First-principles data

With hybrid DFT (HSE06), we obtain for Al5InP2As3Sb (Pmm2) a calculated Eg of 1.47 eV. With DFT (PBEsol), we obtain for Te substituting for Sb in GaAlSb2 (C222) (6.25% Te) an electronic density of states near the Fermi level (within about 0.4 eV) of 0.378 states/eV per atom. Calculations on a (001) slab of AlSiP3 (Pnma) (thickness t = 12.1 Å) with hybrid DFT (HSE06) yield an ionization potential of 5.55 eV. Calculations on ZnCd3MgS3Se2 (Cm) with DFT (LDA) (remark: doubtful: it includes the strain energy of another functional's geometry) yield a mixing energy relative to Cd4ZnS3Se2 and Mg4ZnS3Se2 in the Cm structure of 7.984 meV atom⁻¹. With MACE-MPA-0 (machine-learned potential), we obtain for UHfN2 (P4/mmm) a bulk modulus B of 247 GPa. Calculations on CaAgZn4 (F-43m) with DFT (LDA) yield an electronic density of states near the Fermi level (within about 0.4 eV) of 0.402 states/eV per atom. With r²SCAN+SOC, we obtain for a (100) slab of GaMgNO (Pca2_1) (thickness t = 14.0 Å) an ionization potential of 5.17 eV. Calculations on MnCu4Te4 (I-42m) with TM (remark: doubtful: it includes the strain energy of another functional's geometry) yield a formation energy of -0.01 eV atom⁻¹. Calculations on a (101) slab of Ru2CsAs2 (I4/mmm) (thickness t = 7.7 Å) with r²SCAN+D3(BJ)-ATM yield a surface energy σ of 1.22 J/m². With DFT (PBEsol), we obtain for CsRb3Au4O4 (Imm2) (remark: doubtful) a mh* (harmonic average over directions) of 4.463 mₑ. Calculations on neutral antisite Sn on the Nb sublattice (site 2 of 2) in Nb2ZrSnS8 (P2/m) (24-atom supercell, elemental reference states) with PET-OMAD-S (machine-learned potential) (remark: doubtful: it includes the strain energy of another functional's geometry) yield a formation energy E_f of 1.90 eV. Calculations on a neutral Zn-on-Te antisite (site 6 of 7) in CdZn7SeTe7 (Pm) (32-atom cell, from the pure elements) with hybrid DFT (HSE06) (remark: doubtful: it includes the strain energy of another functional's geometry) yield a formation energy E_f of 3.35 eV. Calculations on BaSc2S3 (P-3m1) with SevenNet-0 (machine-learned potential) yield a Hill shear modulus of 30.22 GPa, a polycrystalline Young's modulus (Hill) of 78.73 GPa, a single-crystal elastic constant C11 of 96.07 GPa, a single-crystal elastic constant C12 of 36.95 GPa, a single-crystal elastic constant C13 of 57.41 GPa and a single-crystal elastic constant C33 of 113.7 GPa. With DFT (LDA), we obtain for a (001) slab of KCl3 (P-1) (thickness t = 22.8 Å) an ionization potential of 7.23 eV. Calculations on a Cd-on-In substitution in InCu2Pd3 (C2/m) (1-in-6 replacement) with hybrid DFT (HSE06) yield an electronic density of states near the Fermi level (within about 0.4 eV) of 0.219 states/eV per atom. Calculations on neutral antisite Cu on the Al sublattice in AlCu7 (Fm-3m) (supercell of 32 atoms, under copper-rich conditions) with hybrid DFT (HSE06) (remark: doubtful: it includes the strain energy of another functional's geometry) yield a formation energy E_f of 0.15 eV.